Calculated properties

HISS run on Ga dangling bond (backed by three As) with added H near the interface of HfO2 on GaAs(110), 0.9 Å into the GaAs from interface 1, the upper (110) face of GaAs against HfO2 (remark: one site in one model; shallow levels aren't counted; a lower structure may be missing) finished: preferred charge state in the p-type limit (Fermi level at the GaAs VBM) = 0.00 e, charge state with the lowest formation energy for E_F at the CBM of GaAs = -2 e